With DFT (PBEsol), we obtain for AlB3N3P (space group Cm) a length of lattice vector a of 12.22 Å, a cell parameter along the b axis of 2.788 Å, a c-axis lattice parameter of 4.884 Å, a ρ_calc of 2.784 g/cm3, a mean nearest-neighbour (NN) spacing of 1.574 Å and a conventional unit cell angle β of 108.2 degrees.